Compound	Symmetry	Method	Result
Al2PtW	P4/mmm	DFT-PBEsol	formation energy -0.4 eV/atom
Sn5C	P3m1	WC	density of electronic states g(E) within roughly 0.2 eV on either side of the Fermi level 0.277 states/eV per atom